Calculated properties

Task: estimate the DFT (r2SCAN) result for a (101̄2)-oriented trigonal BiAlIrO₆ surface in P3̄1c (terminated by 2 O, with 2 O and AlIr beneath).
Answer: E_surf 0.8 J m⁻²

Task: estimate the DFT (r2SCAN) result for a (001)-oriented monoclinic Sc₃Zr₂Co₂ surface in C2/m (Sc-terminated, with Co beneath).
Answer: E_surf 1.5 J m⁻²